Calculated properties

Li2CuCl4 [C2/m] by r2SCAN+U -> avg. Bader charge (Li) 0.92 e, avg. Bader charge (Cu) 1.02 e, avg. Bader charge (Cl) -0.71 e
rhombohedral barium bismuth oxide [R$\bar{3}$] by r²SCAN -> avg. Bader charge (Ba) 1.60 e, avg. Bader charge (Bi) 2.26 e, avg. Bader charge (O) -1.28 e
C5H3AgN6 [P2_1/c] by r2SCAN+rVV10 -> avg. Bader charge (Ag) 0.67 e, avg. Bader charge (C) 0.65 e, avg. Bader charge (N) -0.72 e, avg. Bader charge (H) 0.13 e
RhRu2U [P4/mmm] by r²SCAN -> avg. Bader charge (U) 1.32 e, avg. Bader charge (Ru) -0.37 e, avg. Bader charge (Rh) -0.57 e
GdPd$_{2}$Al$_{3}$ [P6/mmm] by r²SCAN -> avg. Bader charge (Gd) 1.59 e, avg. Bader charge (Pd) -2.29 e, avg. Bader charge (Al) 1.00 e
HfCu$_{9}$In$_{2}$ [R$\bar{3}$m] by r²SCAN -> avg. Bader charge (Hf) 1.71 e, avg. Bader charge (Cu) -0.26 e, avg. Bader charge (In) 0.33 e
CaY$_{2}$Ni$_{9}$ [R$\bar{3}$m] by r²SCAN -> avg. Bader charge (Ca) 1.33 e, avg. Bader charge (Y) 1.54 e, avg. Bader charge (Ni) -0.49 e
Zr$_{4}$InSnN$_{2}$ [P$\bar{6}$m2] by r²SCAN -> avg. Bader charge (Zr) 1.49 e, avg. Bader charge (In) -0.97 e, avg. Bader charge (Sn) -1.03 e, avg. Bader charge (N) -1.98 e
BaCu$_{2}$(AsO$_{4}$)$_{2}$ [P2$_{1}$/c] by r²SCAN -> avg. Bader charge (Ba) 1.70 e, avg. Bader charge (Cu) 1.26 e, avg. Bader charge (As) 2.79 e, avg. Bader charge (O) -1.22 e
Ag2CeCl6Na [P2_1/c] by r2SCAN+U -> avg. Bader charge (Na) 0.89 e, avg. Bader charge (Ag) 0.63 e, avg. Bader charge (Ce) 2.10 e, avg. Bader charge (Cl) -0.71 e
Ba6MgZn5 [Cmmm] by r²SCAN -> avg. Bader charge (Ba) 1.01 e, avg. Bader charge (Mg) -0.58 e, avg. Bader charge (Zn) -1.10 e
C14H15NO2 [Aea2] by r2SCAN+rVV10 -> avg. Bader charge (C) 0.17 e, avg. Bader charge (H) 0.08 e, avg. Bader charge (O) -1.17 e, avg. Bader charge (N) -1.31 e